oxidative addition reaction Ni(PF3)3 + HCl → NiHCl(PF3)3 in the gas phase by transition-state theory with Eckart tunneling on PW6B95-D3(BJ)//ωB97X-D3(BJ) (remark: the same calculation in ωB97M-V missed its lab check on rates; may be far slower at low pressure) → log₁₀[k_∞(100 °C)/(cm³ molec⁻¹ s⁻¹)] -16.0, log₁₀[k_∞(200 °C)/(cm³ molec⁻¹ s⁻¹)] -15.4, log₁₀[k_∞(300 °C)/(cm³ molec⁻¹ s⁻¹)] -15.1, log₁₀[k_∞(400 °C)/(cm³ molec⁻¹ s⁻¹)] -14.8
(100) face of bare copper, ordered monolayer of the phosphonic acid C11H25O3P (R-PO(OH)2 → RPO3H* + ½ H2, R = undecyl) by optB88-vdW on rev-vdW-DF2 geometries (remark: not checked against measurements; a small difference, which magnifies errors; at one density or more, a proton has passed between the heads, so the equation gives their average form) → reaction energy per additional molecule as coverage goes from 4.51 to 5.26 nm⁻² (negative if favourable) -2.9 eV
an isolated pair of neutral Li and Br atoms, lowest electronic state found, head-on collision, by centre-of-mass energy by scalar-relativistic r2SCAN (remark: not checked against measurements) → minimum interatomic separation R_min in a collision at 1000 eV 0.2849 Å, minimum interatomic separation R_min in a collision at 3000 eV 0.1678 Å
B1 MgO, interstitial germanium diffusion, path: the lowest for long-range travel within one plane, charge 0 by HSE06 (remark: not checked against measurements) → diffusion energy barrier 0.37 eV, volume of migration, defined as +∂E_m/∂p 1.5 Å^3, dE_m/dε for in-plane biaxial strain, (001) plane (ε > 0 in tension, min. over orientations) -166 meV/%, strain derivative of the migration barrier for biaxial strain in the (001) plane (tensile positive), maximum over orientations 51 meV/%, min. dE_m/dε over orientations (uniaxial stress ∥ [110], tensile ε > 0) -109 meV/%, max. dE_m/dε over orientations (uniaxial stress ∥ [110], tensile ε > 0) 119 meV/%
4H-SiC in P63mc, Al on Si's site next to a vacancy of C, 4H polytype, charge 0, spin 1/2, on the hexagonal site of C and the quasi-cubic site of Si, about Cs symmetry, nucleus: Si with 4 C at 1.88 to 1.89 Å, 6.27 Å from the atom with the most spin, mean of 2 alike by r2SCAN on HSE06 geometries → ∫(ρ↑ − ρ↓) dV over the atom's Voronoi cell 0.010 electrons
gaseous HfCl2(NH3), name: amminedichlorohafnium by ωB97M-V without VV10//ωB97X-D3(BJ) (remark: spin-contaminated) → permanent dipole moment (PDM) 5.88 D
gas-phase dissociative electron attachment e⁻ + Rh(hfac)(CO) → Rh(CO) + hfac⁻, hfac: hexafluoroacetylacetonato by PBE0-D3(BJ)//ωB97X-D3(BJ) (remark: not checked against measurements) → minimum energy thermochemically required for the reaction at 0 K -0.31 eV
the reaction Ru(C2H5)F4* → Ru(C2H4)F4* + H* on Al-terminated RuAl(100) by rev-vdW-DF2 → C-H bond length in the transition state (breaking bond) 1.55 Å, absolute value of the transition-state imaginary frequency, frozen slab 1367 cm^-1, net adsorbate charge at the transition state from Bader analysis -3.48 e, zero-point vibrational energy correction to the forward reaction barrier -0.19 eV
an extra Cu atom in amorphous La2Hf2O7, charge +1, mean over cells by r2SCAN (remark: a learned potential made the glass) → atoms-in-molecules charge of Cu in the pre-migration state 0.64 e, N↑ − N↓ in the initial state of migration 0 μB, first-neighbor distance of Cu at the starting point of the migration path 1.88 Å, host strain energy at the start of the migration path 0.86 eV
reaction Mo(acac)* + H* → Mo* + Hacac* on Mo(110), Hacac: acetylacetone (enol), acac: acetylacetonate by harmonic transition-state theory on RPBE//rev-vdW-DF2 (remark: the barrier may be far too high, as the path may not begin at the reactant's lowest pose; only an estimate, as no saddle converged) → lg(k_f/s⁻¹) at 200 °C, site-normalised, unit coverages -6.0, lg(k_f/s⁻¹) at 300 °C, site-normalised, unit coverages -2.8, lg(k_f/s⁻¹) at 400 °C, site-normalised, unit coverages -0.6, log10 of the backward rate constant in site⁻¹ s⁻¹ at 300 °C and unit coverages 8.8
interstitial Cl in amorphous In-Ga-Zn oxide (In:Ga:Zn = 1:2:1), at a site where it rests at charge -1 as a chloride ion, with Cl bonded to Ga at 2.32 Å, Zn at 2.70 Å, Zn at 2.79 Å, Fermi level at the conduction band minimum, against ½Cl2 by r2SCAN (remark: a learned potential made the glass; not checked against measurements; one site in one model) → energy required to form the defect in charge state -1 -0.73 eV
a 5-layer stack of WS2 in AbA BcB CaC AbA CaC stacking, sites lettered from the bottom, anions in capitals by HSE06 on r2SCAN+rVV10 geometries (remark: not checked against measurements) → vacuum-aligned VBM at Γ (upper-side vacuum) -5.518 eV, contribution of layer 1 from the bottom to the valence band maximum 2 %, contribution of layer 2 from the bottom to the valence band maximum 14 %, contribution of layer 3 from the bottom to the valence band maximum 36 %, contribution of layer 4 from the bottom to the valence band maximum 38 %, contribution of layer 5 from the bottom to the valence band maximum 9 %